Computed values

LaNiBi (F-43m); DFT-r2SCAN; largest shear thickness coupling k2: 1.2 %; largest clamped film e31f: 0.38 C/m²; largest harvesting figure: 0.69 GPa
aeschynite-type YCrWO6; r2SCAN+U and HSE06; largest shear thickness coupling k2: 1.3 %; largest clamped film e31f: 0.47 C/m²; largest harvesting figure: 1.6 GPa
zinc oxide (P3m1); DFT-r2SCAN; largest shear thickness coupling k2: 12.1 %; largest clamped film e31f: 1.16 C/m²; largest harvesting figure: 15.0 GPa
GaAlSb2 (P-4m2); r2SCAN+rVV10 and r2SCAN; largest shear thickness coupling k2: 0.5 %; largest clamped film e31f: 0.15 C/m²; largest harvesting figure: 0.2 GPa
Cu2ZnSiTeSe3 (Cm); DFT-r2SCAN; largest shear thickness coupling k2: 0.1 %; largest clamped film e31f: 0.07 C/m²; largest harvesting figure: 0 GPa
MgNiAl4O8 (R3m); r2SCAN+U and HSE06; largest shear thickness coupling k2: 1.0 %; largest clamped film e31f: 0.35 C/m²; largest harvesting figure: 1.7 GPa
calcium zinc oxysulfide (Cmc21); DFT-r2SCAN; largest shear thickness coupling k2: 3.3 %; largest clamped film e31f: 0.45 C/m²; largest harvesting figure: 2.5 GPa
B2CS (I-42d); DFT-r2SCAN; largest shear thickness coupling k2: 3.6 %; largest clamped film e31f: 0.88 C/m²; largest harvesting figure: 9.4 GPa